Simulation summary

| Formula | Space group | System | Functional | Remark | Result |
|---|---|---|---|---|---|
| palladium silicide | P6̄2m | Sb diffusion via vacancies, on the Pd sublattice, in a pair with one Pd vacancy | r2SCAN | not checked against measurements; the whole cell distorts, so it may depend on the cell's size; an upper bound; activation energies built on it missed their lab check | migration barrier (within the (001) plane) 1.29 eV; upper bound on the migration barrier (in all three dimensions) 2.63 eV; top of the highest hop in which the guest moves (above the lowest guest-vacancy pair) 1.29 eV |
| zirconium nitride | Fm3̄m | migration of the Cd interstitial | r2SCAN | not checked against measurements | migration barrier (in all three dimensions) 2.12 eV; solution energy at the highest saddle (against bulk Cd) 13.73 eV; energy of the true interstitial above the lowest form, where it takes a host atom's site 1.31 eV; migration barrier as a true interstitial, never resting on a host atom's site 0.81 eV |
| nickel monosilicide | Pnma | Sb diffusion via vacancies, Si-substitutional, in a pair with V_Si, axes chosen so that c > a > b | r2SCAN | not checked against measurements; an upper bound; activation energies built on it missed their lab check | migration barrier (along [010]) 1.51 eV; upper bound on the migration barrier (in all three dimensions) 1.84 eV; top of the highest hop in which the guest moves (above the lowest guest-vacancy pair) 0.84 eV |
| Ta | Im-3m | Os migration by the vacancy mechanism, on Ta's site, paired with a vacancy of Ta | PBEsol on r2SCAN geometries | not checked against measurements | migration barrier (in all three dimensions) 2.20 eV; top of the highest hop in which the guest moves (above the lowest guest-vacancy pair) 2.20 eV; solute-vacancy binding energy (positive if they attract) 0.28 eV |
| niobium nitride | P6̄m2 | migration of the Zn interstitial | optB86b-vdW on r2SCAN geometries | not checked against measurements | migration barrier (within the (001) plane) 3.15 eV; upper bound on the migration barrier (in all three dimensions) 4.01 eV; solution energy at the highest saddle (against bulk Zn) 11.41 eV |
| WSi2 | I4/mmm | Rh migration by the vacancy mechanism, on W's site, paired with a vacancy of W | RPBE on r2SCAN geometries | not checked against measurements; an upper bound; activation energies built on it missed their lab check | migration barrier (within the (001) plane) 6.33 eV; upper bound on the migration barrier (in all three dimensions) 7.22 eV; top of the highest hop in which the guest moves (above the lowest guest-vacancy pair) 5.07 eV |
| ditungsten carbide | P3̄1m | migration of the Cd interstitial | RPBE on r2SCAN geometries | not checked against measurements | migration barrier (within the (001) plane) 1.17 eV; migration barrier (in all three dimensions) 2.88 eV; solution energy at the highest saddle (against bulk Cd) 8.51 eV |
| trimolybdenum silicide | Pm3̄n | migration of the Al interstitial | optB86b-vdW on r2SCAN geometries | not checked against measurements; a lower path may be missing | migration barrier (in all three dimensions) 1.39 eV; solution energy at the highest saddle (against bulk Al) 7.11 eV; migration barrier as a true interstitial, never resting on a host atom's site 1.35 eV |
| MoC | P-6m2 | Li migration by the vacancy mechanism, on Mo's site, paired with a vacancy of Mo | optB86b-vdW on r2SCAN geometries | not checked against measurements; activation energies built on it missed their lab check | migration barrier (within the (001) plane) 2.57 eV; upper bound on the migration barrier (in all three dimensions) 3.36 eV; top of the highest hop in which the guest moves (above the lowest guest-vacancy pair) 0.82 eV |
| CoSi2 | Fm-3m | Os migration by the vacancy mechanism, on Co's site, paired with a vacancy of Co | optB86b-vdW on r2SCAN geometries | not checked against measurements; an upper bound; activation energies built on it missed their lab check | migration barrier (in all three dimensions) 2.10 eV; top of the highest hop in which the guest moves (above the lowest guest-vacancy pair) 1.60 eV |
| Ag | Fm-3m | Al migration by the vacancy mechanism, on Ag's site, paired with a vacancy of Ag | r2SCAN | not checked against measurements | migration barrier (in all three dimensions) 0.51 eV; top of the highest hop in which the guest moves (above the lowest guest-vacancy pair) 0.51 eV; solute-vacancy binding energy (positive if they attract) 0.04 eV |
| diffusion of the pair of substitutional Ge and a vacancy on Ni sites along the Σ5 (310)[001] symmetric tilt grain boundary in CsCl-type NiAl | - | - | RPBE | not checked against measurements; a path might leave an antisite behind; a lower path may exist | migration barrier (along [1-30]) 3.69 eV; migration barrier in the easiest direction minus the bulk's -1.40 eV; migration barrier in the easiest direction minus the bulk's, plus the segregation energy -3.13 eV |
| nickel disilicide | Fm3̄m | Be diffusion via vacancies, on the Si sublattice, in a pair with one Si vacancy | RPBE on r2SCAN geometries | not checked against measurements; an upper bound; activation energies built on it missed their lab check | migration barrier (in all three dimensions) 1.34 eV; top of the highest hop in which the guest moves (above the lowest guest-vacancy pair) 1.26 eV |
| titanium nitride | Fm3̄m | Rh diffusion via vacancies, on the N sublattice, in a pair with one N vacancy | RPBE on r2SCAN geometries | not checked against measurements; activation energies built on it missed their lab check | migration barrier (in all three dimensions) 2.99 eV; top of the highest hop in which the guest moves (above the lowest guest-vacancy pair) 0.97 eV |
| ruthenium aluminide | Pm3̄m | Rh diffusion via vacancies, on the Al sublattice, in a pair with one Al vacancy | r2SCAN | not checked against measurements; a lower, disordered structure isn't counted; an upper bound; activation energies built on it missed their lab check | migration barrier (in all three dimensions) 3.72 eV; top of the highest hop in which the guest moves (above the lowest guest-vacancy pair) 1.52 eV |
| diffusion of the interstitial H along the coincidence interface of Si-terminated CoSi2(111) with N-terminated WC-type TaN(0001) | - | matched at 7:12 surface cells, rotated by 10.9°, TaN strained by -2.2% and -2.2% | r2SCAN | this method missed its lab check; an idealized interface; a lower structure may exist; the clean interface may be only metastable | migration barrier (along [-101]) 1.20 eV; migration barrier (along [1-21]) 1.20 eV; migration barrier in the easiest direction minus the bulk's 0.99 eV; migration barrier in the easiest direction minus the bulk's, plus the segregation energy 0.08 eV |